DFT results

FePt2Ni4 (R-3m, No. 166) (-2.4% biaxial strain in the (0001) plane) was studied in PET-OMat-S (machine-learned potential), where its strain energy per atom equals 24.04 meV atom⁻¹ and its mean in-plane normal stress in the tension-positive convention equals -13.42 GPa.